First-principles data

- Sb solute at the Σ5(210)[001] STGB in fcc Cu, substituting for Cu 1.7 Å from the boundary plane, one solute atom per 0.86 nm²: r2SCAN (remark: this method missed its lab check) segregation energy relative to a substitutional site in bulk Cu (negative = favorable segregation) -0.55 eV
- Mg at the coincidence interface of Cu(111) with Ti-terminated TiN(111), one solute atom per 0.66 nm², matched at 4:3 surface cells, rotated by 30°, TiN strained by -2.4% and -2.4%: PBEsol (remark: not checked against measurements; an idealized interface, with no sites tried inside the TiN) solute segregation energy to the lowest-energy site from a substitutional site in bulk Cu (negative if bound) -0.02 eV
- interfacial Al at coincident Cu(111)/w-AlN(0001̄) (N-terminated), one solute atom per 0.72 nm², matched at 13:9 surface cells, rotated by 13.9°, AlN strained by -2.2% and -2.2%: r2SCAN (remark: not checked against measurements; an idealized interface, with no sites tried inside the AlN) solute segregation energy to the lowest-energy site from a substitutional site in bulk Cu (negative if bound) -0.94 eV
- P at the Cu(111)/TaN(0001) coincidence interface with Ta-terminated WC-type TaN, most stable interstitial site, one solute atom per 0.66 nm², matched at 4:3 surface cells, rotated by 30°, TaN strained by -0.6% and -0.6%: r2SCAN (remark: not checked against measurements; an idealized interface, with no sites tried inside the TaN) segregation energy relative to a substitutional site in bulk Cu (negative = favorable segregation) -0.44 eV
- Pd at the Cu(111)‖3C-SiC(111) coincidence interface, SiC being Si-terminated, one solute atom per 0.72 nm², matched at 13:9 surface cells, rotated by 13.9°, SiC strained by -1.4% and -1.4%: RPBE (remark: not checked against measurements; an idealized interface, with no sites tried inside the SiC) solute segregation energy to the lowest-energy site from a substitutional site in bulk Cu (negative if bound) -0.26 eV